mBEEF predicts that the (001) VZrGe surface (space group I4/mmm, No. 139) (thickness t = 14.4 Å) (remark: doubtful: it includes the strain energy of another functional's geometry) has a surface energy σ of 1.6 J/m².

hybrid DFT (HSE06) gives a (110) surface slab of CuScY (~12 Å thick, indexed on the ordered crystal's axes, outermost Cu replaced by Pd) a calculated Eg of 0.0 eV.

mBEEF gives ZnNi₂Sc₂ (space group Immm, No. 71) a DOS near EF (about ±0.2 eV) of 0.602 states/eV per atom.

rev-vdW-DF2 predicts that the (110) surface of TiPdNiAl (space group F-43m) (12.8 Å film) has a calculated Eg of 0.0 eV.

hybrid DFT (HSE06) gives the (100) NiIrSr₂O₆ surface (space group I4/m, No. 87) (thickness t = 5.5 Å) a largest local spin magnetic moment μ_spin of 1.367 μ_B.

hybrid DFT (HSE06) gives Ba substituting for Sr in Sr2H3NO6 (space group P-62m) (1 in 4) a calculated maximum gap around the Fermi energy of 4.620 eV and a calculated highest occupied to lowest unoccupied eigenvalue gap of 4.620 eV.

DFT (r2SCAN) gives the (001) Ba₅As₂ surface (space group C2/c, No. 15) (thickness t = 4.3 Å) a surface energy σ of 0.4 J/m².

DFT (PBEsol) predicts that PdPt₃ (space group P6₃/mmc, No. 194) has a ΔEf of 0.0 eV atom⁻¹.

DFT (r2SCAN) gives Cu₁₀AuAg₅ (space group Immm, No. 71) a DOS near EF (about ±0.4 eV) of 0.264 states/eV per atom and a mixing enthalpy with respect to Cmmm Au₃Cu₅ and Cmmm Ag₃Cu₅ of -0.790 meV atom⁻¹.

HISS gives Au3SnBi2 (space group Fmmm) a cell volume per atom of 25 Å³/atom.

DFT (r2SCAN) gives substitutional nickel on the palladium site (Ni_Pd) in PdCr₃N (space group R3̄m, No. 166) (1 out of 7) a DOS near EF (about ±0.4 eV) of 0.961 states/eV per atom, a spin polarisation of the electronic states near the Fermi level of 33.06 %, a total spin magnetic moment of the cell of 39.68 μ_B and a largest local spin magnetic moment μ_spin of 2.110 μ_B.

r²SCAN+D3(BJ) predicts that a two-dimensional crystal of Sb₂SeTe₂ (space group P1̄, No. 2) (layer count 1) has a ΔEf of -0.1 eV atom⁻¹.

hybrid DFT (HSE06) predicts that AgRuScY (space group P4mm, No. 99) (remark: doubtful) has an average band velocity magnitude at EF of 6.350 10⁵ m/s.

PET-OMat-S (machine-learned potential) predicts that neutral cobalt on the silicon site (Co_Si) in Co₇Ge₂Si₂ (space group P6̄m2, No. 187) (pure-element reservoirs, 33-atom supercell) has a formation enthalpy of 1.9 eV.

DFT (r2SCAN) gives a neutral Au interstitial in AuAg4In7 (space group Amm2) (24-atom cell, from the pure elements) a formation enthalpy of -0.3 eV.

DFT (r2SCAN) gives Bi substituting for Sn (5-fold site) in Sr2Rh4ZnSn3 (space group C222) (1 in 9) a DOS near EF (about ±0.4 eV) of 0.471 states/eV per atom.

PET-OMat-S (machine-learned potential) predicts that neutral nickel on the hafnium site (Ni_Hf) in Ni₃CoHf₂Si₄ (space group P4̄m2, No. 115) (pure-element reservoirs, 40-atom supercell) has a formation enthalpy of 3.1 eV.

DFT (LDA) gives CoAgAl2 (space group I-4m2) a DOS near EF (about ±0.2 eV) of 0.406 states/eV per atom and an average band velocity magnitude at EF of 4.761 10⁵ m/s.

N12 predicts that substitutional gold on the cadmium site (Au_Cd) in CdBaS₂ (space group Pnma, No. 62) (1 out of 8) has a calculated maximum gap around the Fermi energy of 1.572 eV and a calculated highest occupied to lowest unoccupied eigenvalue gap of 0.000 eV.

HISS gives the (101̄0) La₃CSb surface (space group P6₃/mmc, No. 194) (thickness t = 6.0 Å) a calculated Eg of 0.0 eV.

DFT (PBEsol) predicts that neutral manganese on the tungsten site (Mn_W) (site 1 of 2) in WMn₃O₆ (space group R3̄, No. 148) (40-atom host supercell) (remark: not the ground state) has a total spin magnetic moment of the cell of 61 μ_B and a largest local spin magnetic moment μ_spin of 4.021 μ_B.

DFT (r2SCAN) gives substitutional fluorine on the oxygen site (F_O) (site 1 of 3) in MgO (space group Ibam, No. 72) (1 out of 24) a substitution energy of 1.5 eV.

hybrid DFT (HSE06) predicts that substitutional tin on the arsenic site (Sn_As) (site 2 of 2) in In₇As₄Sb₃ (space group R3, No. 146) (1 out of 8) has a calculated highest occupied to lowest unoccupied eigenvalue gap of 0.000 eV.

PBEsol+DMFT predicts that the (010) NiCo₈Fe₂Mn surface (space group Cmm2, No. 35) (thickness t = 5.2 Å) has a largest persistent d-electron local moment in the paramagnet of 2.854 μ_B and a largest instantaneous d-electron local moment of 3.229 μ_B.